HSE06 on r²SCAN geometries run on low-density non-crystalline InGaZnO4 (mass density 5.53 g/cm³), O atom (bonded to 1 In, 1 Ga and 1 Zn at 1.85 to 2.08 Å), pristine, quenched model 4 (remark: such values missed their lab check; a learned potential made the glass) finished: oxygen-17 quadrupolar coupling C_Q = 3.85 MHz